DFT results

compound & space group & system & method & remark & result \\
\hline
Au$_3$Ag & No. 25 & - & r2SCAN meta-GGA & - & longest Au bond length in the first coordination shell 2.933 Å \\
PdNiAuIn & No. 47 & (001) biaxial strain, ε = -2% & r2SCAN meta-GGA & - & longest Au bond length in the first coordination shell 2.873 Å; relative change in the (001) interplanar spacing 2.256 % \\
Ca$_2$Pt$_5$AuAl$_4$ & No. 65 & uniaxially strained by +1.5% along [001] & DFT (PBEsol) & - & longest Au bond length in the first coordination shell 2.777 Å; mean transverse normal strain -0.462 % \\
Rb$_4$AuI$_3$ & No. 65 & under 4 GPa pressure & r2SCAN meta-GGA & - & longest Au bond length in the first coordination shell 3.318 Å; volumetric change -19.22 % \\
V$_2$Au & No. 12 & uniaxially strained by -2.4% along [001] & r2SCAN meta-GGA & - & longest Au bond length in the first coordination shell 3.215 Å; mean transverse normal strain 0.982 % \\
NbAu$_5$ & No. 65 & uniaxially strained by -1.6% along [001] & r2SCAN meta-GGA & - & longest Au bond length in the first coordination shell 3.050 Å; mean transverse normal strain 0.735 % \\
AuSnSb$_2$ & No. 65 & under 0.5 GPa pressure & DFT (PBEsol) & - & longest Au bond length in the first coordination shell 2.935 Å; volumetric change -0.658 % \\
η-AuSn4 & Ccce & +1.6% biaxial strain in the (001) plane & r2SCAN meta-GGA & - & longest Au bond length in the first coordination shell 2.912 Å; relative change in the (001) interplanar spacing -1.502 % \\
InAu$_2$Bi & No. 6 & under 4 GPa pressure & DFT (PBEsol) & - & longest Au bond length in the first coordination shell 3.216 Å; volumetric change -4.040 % \\
Au3Zn2Al & Cmmm & at 7.5 GPa & r2SCAN meta-GGA & - & longest Au bond length in the first coordination shell 3.190 Å; volumetric change -4.741 % \\
AuSn$_2$ & No. 58 & (010) biaxial strain, ε = +1.5% & r2SCAN meta-GGA & - & longest Au bond length in the first coordination shell 2.773 Å; relative change in the (010) interplanar spacing -1.514 % \\
AgAuBr$_2$Cl$_2$ & No. 2 & (001) biaxial strain, ε = -4.5% & r2SCAN+D3(BJ) & - & longest Au bond length in the first coordination shell 2.458 Å; relative change in the (001) interplanar spacing 5.074 % \\
Ag$_{10}$PtAu & No. 69 & - & r2SCAN meta-GGA & - & longest Au bond length in the first coordination shell 2.893 Å \\
CaAuSb & P63mc & +2.4% uniaxial strain along [1-100] & r2SCAN meta-GGA & doubtful: two programs disagree under PBEsol & longest Au bond length in the first coordination shell 3.505 Å \\
CsRbK$_2$Au$_2$Sb$_2$ & No. 6 & (001) biaxial strain, ε = -1.5% & r2SCAN meta-GGA & - & longest Au bond length in the first coordination shell 2.659 Å; relative change in the (001) interplanar spacing 2.116 % \\
La$_2$AgAuIn$_2$Ga$_4$ & No. 5 & (001) biaxial strain, ε = +1.6% & r2SCAN meta-GGA & - & longest Au bond length in the first coordination shell 2.730 Å; relative change in the (001) interplanar spacing -1.306 % \\
MgAu$_2$F$_8$ & No. 12 & (001) biaxial strain, ε = -1.5% & r2SCAN+D3(BJ) & - & longest Au bond length in the first coordination shell 1.944 Å; relative change in the (001) interplanar spacing 0.841 % \\
PtAu$_5$ & No. 65 & (100) biaxial strain, ε = -1.2% & r2SCAN meta-GGA & - & longest Au bond length in the first coordination shell 2.944 Å; relative change in the (100) interplanar spacing 1.842 % \\
AgAuCl$_4$ & No. 15 & (001) biaxial strain, ε = +1% & r2SCAN+D3(BJ) & - & longest Au bond length in the first coordination shell 2.310 Å; relative change in the (001) interplanar spacing -1.216 % \\
TaAu5 & C2/m & at 6 GPa & r2SCAN meta-GGA & - & longest Au bond length in the first coordination shell 3.092 Å; volumetric change -3.464 % \\
CsKAuP & P21/m & at 1 GPa & r2SCAN meta-GGA & - & longest Au bond length in the first coordination shell 2.401 Å; volumetric change -4.187 % \\
AgAu$_2$TeSe$_3$I & No. 8 & uniaxially strained by -1.5% along [001] & r2SCAN meta-GGA & - & longest Au bond length in the first coordination shell 3.350 Å; mean transverse normal strain 0.582 % \\
BaSrAu$_4$Ag$_2$Zn$_4$ & No. 12 & under 6 GPa pressure & r2SCAN meta-GGA & - & longest Au bond length in the first coordination shell 3.264 Å; volumetric change -7.495 % \\
La$_2$Ag$_3$AuSi$_4$ & No. 21 & under 3 GPa pressure & r2SCAN meta-GGA & - & longest Au bond length in the first coordination shell 2.574 Å; volumetric change -2.697 % \\
Zr$_3$CuAu$_2$Ga$_3$Sn$_3$ & No. 2 & - & r2SCAN meta-GGA & - & longest Au bond length in the first coordination shell 3.128 Å \\
Pd$_4$AuSn & No. 12 & uniaxially strained by -1.5% along [001] & r2SCAN meta-GGA & - & longest Au bond length in the first coordination shell 2.863 Å; mean transverse normal strain 0.547 % \\